Calculated properties

We ran r2SCAN+rVV10 on the (010) face of NaLiMgSiTe4 in Pc, no. 7 and found that its specific surface energy is 0.32 J m⁻².

We ran DFT-r2SCAN on the (110) surface of PtGe3O8 in P-421m and found that its specific surface energy is 1.29 J m⁻².

We ran DFT-r2SCAN on the (101) surface of Ni3GaGe2Si3 in Imm2 (no spin) and found that its specific surface energy is 1.05 J m⁻².

When the (103) surface of AcCuSb2 in I4/mmm is calculated with DFT-PBEsol, the specific surface energy is 0.86 J m⁻².

When the (310) face of Ba4Be4Ge19 in I-43m, no. 217 is calculated with DFT-r2SCAN (remark: may be polar), the specific surface energy is 1.05 J m⁻².

When the (10-1) face of TlLa16Ir15O48 in P-1, no. 2 is calculated with DFT-r2SCAN (remark: may be polar), the specific surface energy is 1.37 J m⁻².

We ran r2SCAN+rVV10 on the (110) face of Pb2PtSn3O12 in P2/c, no. 13 and found that its specific surface energy is 1.55 J m⁻².

When the (021) face of Pb6S5 in C2/m, no. 12 is calculated with r2SCAN+rVV10, the specific surface energy is 0.43 J m⁻².